Calculations on a neutral B atom interacting with a neutral Zn atom in vacuum (lowest-lying state found, unrestricted orbitals) with scalar-relativistic r2SCAN yield a total spin squared ⟨S²⟩ at an interatomic distance of 0.8 Å of 3.75, a total spin squared ⟨S²⟩ at an interatomic distance of 0.9 Å of 3.75, a total spin squared ⟨S²⟩ at an interatomic distance of 1 Å of 3.76, a total spin squared ⟨S²⟩ at an interatomic distance of 1.1 Å of 3.76, a total spin squared ⟨S²⟩ at an interatomic distance of 1.2 Å of 3.76 and a total spin squared ⟨S²⟩ at an interatomic distance of 1.3 Å of 3.77.
With r2SCAN+rVV10, we obtain for Ti-substituted Pca2₁ HfO₂, 6.25% of cation sites ((111) film with εxx = εyy = +1% in the film plane, one Hf₃₀Ti₂O₆₄ SQS supercell, all polar units switched together via the tetragonal phase) (remark: the tetragonal structure is distorted) a transition-state volume per cation of 33.24 Å³ and a calculated band gap (at the transition state) of 3.63 eV.
With PBE0-D3(BJ)/SMD//B3LYP-D4, we obtain for F⁻-mediated splitting of GeH₃-SiH₃ (SiGe model cluster) at its Ge–Si bond under aqueous conditions (3 more waters included explicitly, 1 mol dm⁻³ etchant, proceeds directly with no adduct) (remark: this method missed its lab check; ωB97M-V's barriers for Ge and SiGe are far above those from measured etch rates) a largest free energy barrier at 25 °C measured from the reactants or any preceding minimum of 163.5 kJ/mol and a common logarithm of the transition-state theory (TST) rate per bond per second in 1 molar etchant at 25 °C of -15.8.
With r²SCAN, we obtain for an O atom (bonded to 1 In, 1 Ga and 2 Zn; 2.67 Å from the defect) at an O vacancy holding one H (charge +1; as H on metal; the missing O was bonded to 3 In and 1 Zn; nearest metals In at 1.8 Å, In at 2.5 Å, In at 2.8 Å, In at 2.9 Å and Zn at 3.0 Å) in low-density amorphous structure of InGaZnO₄ at 5.53 grams per cubic centimetre (remark: not checked against measurements; a learned potential made the glass; without the cell's charged background, about 0.2 eV higher per unit of positive charge; with the core hole its sign may differ) an initial-state chemical shift of the O 1s binding energy from its mean in the defect-free film of 0.14 eV and a change in the atom's initial-state O 1s binding energy on introducing the defect of -0.44 eV.
With PBE0-D3(BJ)//ωB97X-D3(BJ), we obtain for the dissociative attachment process e + SCl₂ → Cl + SCl⁻ in the gas phase (remark: not checked against measurements) a thermochemical reaction threshold ΔE(0 K) of 0.25 eV.
With HSE06+rVV10 on r2SCAN+rVV10 geometries, we obtain for one Co atom on free-standing pristine monolayer 1H-MoTe2 (remark: not checked against measurements) a cross-layer diffusion barrier from the global-minimum site of 2.54 eV.
With CCSD(T)//ωB97X-D3(BJ), we obtain for gaseous InCl(OH) (name: chloro(hydroxo)indium) (remark: not checked against measurements) a vertical ionisation energy (VIE) of 8.82 eV, an adiabatic ionisation potential (AIP) of 7.93 eV, an electron affinity (vertical) of 2.39 eV, an electron affinity (adiabatic) of 2.99 eV and an E(neutral) − E(anion) at the anion's equilibrium geometry of 3.49 eV.
Calculations on an Ag_Hf center in hafnium oxide in Pca2₁, #29 with DD-RSH-CAM (remark: less sure for a partly filled d or f shell) yield a (-1/0) CTL above the VBM of 1.87 eV, a (-1/0) CTL below the CBM of 5.24 eV, a (-2/-1) CTL above the VBM of 2.17 eV, a (-2/-1) CTL below the CBM of 4.93 eV, a (-3/-2) CTL above the VBM of 3.48 eV and a (-3/-2) CTL below the CBM of 3.62 eV.